Task: estimate the r2SCAN+rVV10 result for the (110) face of Nb₅S₂ (No. 139) (7.1 Å film).
Answer: density of states within about 0.2 eV of the Fermi level 0.974 states/eV per atom

Q: What does PBEsol give for ScTi₂Sb (No. 63)?
A: The density of states within about 0.2 eV of the Fermi level is 0.905 states/eV per atom.

Q: What does rVV10 give for a 2D sheet of ScCl (No. 166) (2 layers)?
A: The density of states within about 0.2 eV of the Fermi level is 1.851 states/eV per atom.

Task: estimate the PBEsol result for Ta₅Ru₃ (No. 123).
Answer: density of states within about 0.2 eV of the Fermi level 1.077 states/eV per atom

Q: What does r2SCAN give for Fe₂Zr₂CSi₂ (No. 12)?
A: The density of states within about 0.2 eV of the Fermi level is 0.425 states/eV per atom.

Task: estimate the PBEsol result for the (110) face of CrIrGa₂ (No. 225) (6.4 Å film).
Answer: density of states within about 0.2 eV of the Fermi level 0.548 states/eV per atom, spin polarisation near the Fermi level 10.47 % and largest spin moment on one atom 3.142 μB

Q: What does r2SCAN+SOC give for the (010) face of WRu₆Al₅ (No. 65) (12.7 Å film)?
A: The density of states within about 0.2 eV of the Fermi level is 0.576 states/eV per atom.

Task: estimate the r2SCAN+rVV10 result for the (010) face of RuSn₄ (No. 68) (11.8 Å film).
Answer: density of states within about 0.2 eV of the Fermi level 0.669 states/eV per atom

Q: What does HSE06 give for the (100) face of Y₄Sc₃ (No. 139) (8.5 Å film)?
A: The density of states within about 0.2 eV of the Fermi level is 1.085 states/eV per atom.

Task: estimate the PBEsol result for the (110) face of Zr₂TiNi (No. 99) (8.7 Å film).
Answer: density of states within about 0.2 eV of the Fermi level 1.163 states/eV per atom

Q: What does PBEsol give for a (101̄0)-oriented film of Sr₂LaAg₆ (about 14 Å thick ({11-20} on the underlying hexagonal axes))?
A: The density of states within about 0.2 eV of the Fermi level is 0.532 states/eV per atom.

Task: estimate the HSE06 result for the (001) surface of TiW2 (I4/mmm) (14.2 Å film).
Answer: density of states within about 0.2 eV of the Fermi level 0.810 states/eV per atom

Task: estimate the MS-B86bl result for Ti2NbSn (Cmcm).
Answer: density of states within about 0.2 eV of the Fermi level 0.889 states/eV per atom

Q: What does r2SCAN give for the (110) face of BaSr₂Zn (No. 123) (5.6 Å film) (remark: doubtful)?
A: The density of states within about 0.2 eV of the Fermi level is 1.199 states/eV per atom.

Task: estimate the r2SCAN+rVV10 result for ordered PdGe₀.₅Si₀.₅ (No. 99).
Answer: density of states within about 0.2 eV of the Fermi level 0.231 states/eV per atom and mean Fermi velocity 7.761 10⁵ m/s

Q: What does r2SCAN give for the (100) face of MgLaRhSi₂ (No. 119) (4.1 Å film)?
A: The density of states within about 0.2 eV of the Fermi level is 0.628 states/eV per atom.